Computed values

compound & space group & theory & remark & formation energy per atom [eV/atom] \\
\hline
GeNb3C3Sn & No. 38 & DFT-PBEsol & - & 0.41 \\
CaAlSnH & P3m1 & r2SCAN+D3(BJ) & - & -0.46 \\
K2PbSe2 (potassium lead selenide) & No. 164 & DFT-PBEsol & - & -0.78 \\
chromium tetraboride & No. 71 & MS-PBEl & - & -0.23 \\
Hg3ZnS3Te & Pm & SevenNet-0 (machine-learned potential) & - & -0.26 \\
Ca4Mg4SeSTe6 & No. 6 & PET-MAD-S 1.6 (machine-learned potential) & - & -1.51 \\
ordered Sn0.25Ge0.125Si0.625 & No. 35 & SCAN & - & 0.13 \\
Ta5Mo intermetallic & No. 164 & SevenNet-0 (machine-learned potential) & - & -0.11 \\
K2SnH6 (potassium tin hydride) & No. 164 & DFT-PBEsol & - & -0.03 \\
double perovskite Cs2NaInF6 & - & SevenNet-l3i5 (machine-learned potential) & - & -2.80 \\
LiBa2NS & P4/mmm & r2SCAN+D3(BJ) & - & -1.29 \\
Ta3MoGa2C2 (tantalum molybdenum gallium carbide) & No. 156 & r2SCAN+SOC & - & -0.49 \\
ordered In0.5Ga0.5Se & No. 11 & DFT-PBEsol & doubtful: it relaxed to a cell whose proportions differ from the given one's by over 8% & -0.40 \\
HfPt2Se5Te & P3m1 & DFT (LDA) & doubtful: it includes the strain energy of another functional's geometry & -0.68 \\
ZrRu2N3 (zirconium ruthenium nitride) & No. 123 & WC & doubtful: it includes the strain energy of another functional's geometry & -0.41 \\
PbGe3 (lead germanide) & No. 160 & DFT-HSE06 & - & 0.20 \\
ordered WS1.5Te0.5 & No. 44 & SCAN & doubtful: it includes the strain energy of another functional's geometry & -0.61 \\
InB5P6 & R3 & DFT-PBEsol & - & -0.17 \\
BaIn2Te3Se & No. 5 & rev-vdW-DF2 & doubtful: it includes the strain energy of another functional's geometry & -0.80 \\
MgNi2B2 & I4/mmm & MACE-MPA-0 (machine-learned potential) & - & -0.27 \\
YAu2Al2 intermetallic & No. 139 & PET-MAD-S 1.6 (machine-learned potential) & - & -0.77 \\
CaMgSn intermetallic & No. 129 & DFT-r2SCAN & - & -0.63 \\
HfZrGa intermetallic & No. 194 & DFT (LDA) & - & -0.45 \\
SrPdCuGe2 (strontium palladium copper germanide) & No. 119 & DFT-PBEsol & - & -0.56 \\
BaMg2PtSi (barium magnesium platinum silicide) & No. 107 & PET-OMAD-S (machine-learned potential) & - & -0.54 \\
Ta2Pd3Ag intermetallic & No. 99 & DFT (LDA) & - & -0.27 \\
KNaCu2Se2 (potassium sodium copper selenide) & No. 164 & DFT-HSE06 & - & -0.81 \\
Nb3C (niobium carbide) & No. 71 & DFT-r2SCAN & - & -0.30 \\
Sr3Zn3Bi2AsH3 & No. 146 & DFT-r2SCAN & - & -0.69 \\
InB3P3Sb & R3m & PET-OMAD-S (machine-learned potential) & - & 0.13 \\
La2IrPd intermetallic & No. 38 & DFT-r2SCAN & - & -0.83 \\
YCu2GeSi & No. 107 & AM05 & - & -0.60 \\